monoclinic Au2Ba2Ca3 (space group C2/m, #12) by DFT-r2SCAN => compression modulus 20 GPa
tetragonal RuSi2Zr2 (space group P4/mbm, #127) by DFT-r2SCAN => compression modulus 178 GPa
Y2FeNi2 (space group Immm) by DFT-r2SCAN => compression modulus 90 GPa
orthorhombic AgYZr (space group Cmcm, #63) by DFT-r2SCAN => compression modulus 76 GPa
monoclinic CaMgO7Si2Sr (space group P21, #4) by DFT-r2SCAN => compression modulus 93 GPa
orthorhombic ordered Hf1.5Zr0.5Ga (space group Fmm2, #42) by DFT-r2SCAN => compression modulus 122 GPa
monoclinic AsGe2S3Y6 (space group C2/m, #12) by DFT-r2SCAN => compression modulus 80 GPa
cubic WZn7 (space group Fm-3m, #225) by DFT-r2SCAN => compression modulus 124 GPa
tetragonal GeNi4P2Sr (space group P4/mmm, #123) by DFT-r2SCAN => compression modulus 105 GPa
BaAl4O7 (space group Pnma) by DFT-r2SCAN => compression modulus 39 GPa
orthorhombic Al7CaCu5 (space group Imm2, #44) by DFT-r2SCAN => compression modulus 109 GPa
Hf3C2O (space group C2/m) by DFT-r2SCAN => compression modulus 231 GPa